We ran r2SCAN on Ba3 Ca1 Mg2 [#123] and found that its lattice constant a is 4.359 Å, its lattice constant c is 14.62 Å, its density is 2.993 g/cm³ and its mean distance to the nearest neighbour is 3.849 Å.

When F1 Ge1 Sr1 [#166] is calculated with r2SCAN, the lattice constant a is 4.085 Å, the lattice constant c is 25.96 Å, the density is 4.760 g/cm³ and the mean distance to the nearest neighbour is 2.518 Å.

When In2GaAl2N5 [R3m] (-1% uniaxial strain along [1-100]) is calculated with r2SCAN, the lattice constant a is 3.254 Å, the lattice constant c is 40.75 Å, the density is 5.604 g/cm³, the mean distance to the nearest neighbour is 1.945 Å, the shortest distance from Ga to its first shell of neighbours is 1.950 Å and the longest distance from Ga to its first shell of neighbours is 1.992 Å.

When Mg1 Mo1 O4 Sc1 [#74] is calculated with r2SCAN, the lattice constant a is 5.616 Å, the lattice constant b is 6.385 Å, the lattice constant c is 8.888 Å, the density is 4.777 g/cm³, the mean distance to the nearest neighbour is 1.993 Å and the mean distance from Mo to its 6 nearest neighbours is 2.112 Å.

When Al1 Co2 Si2 [#164] is calculated with r2SCAN, the lattice constant a is 3.894 Å, the lattice constant c is 4.583 Å, the density is 5.547 g/cm³ and the mean distance to the nearest neighbour is 2.270 Å.

When Ag1 Au1 Cl6 [#148] (-1% biaxial strain in the (0001) plane) is calculated with HSE06, the lattice constant a is 6.325 Å, the lattice constant c is 17.36 Å, the density is 4.287 g/cm³, the mean distance to the nearest neighbour is 2.386 Å, the shortest distance from Ag to its first shell of neighbours is 2.729 Å and the longest distance from Ag to its first shell of neighbours is 2.729 Å.

We ran r2SCAN+D3(BJ) on Mo1 S3 Se1 W1 [#156] (+1.2% uniaxial strain along [0001]) and found that its lattice constant a is 3.200 Å, its lattice constant c is 12.67 Å, its density is 6.724 g/cm³, its mean distance to the nearest neighbour is 2.426 Å, its shortest distance from Se to its first shell of neighbours is 2.520 Å and its longest distance from Se to its first shell of neighbours is 2.520 Å.

We ran HSE06 on As4 Be2 Si1 Sn1 [#82] (-0.8% biaxial strain in the (110) plane) and found that its lattice constant a is 5.453 Å, its lattice constant c is 10.87 Å, its density is 4.774 g/cm³, its mean distance to the nearest neighbour is 2.300 Å, its shortest distance from Si to its first shell of neighbours is 2.368 Å and its longest distance from Si to its first shell of neighbours is 2.376 Å.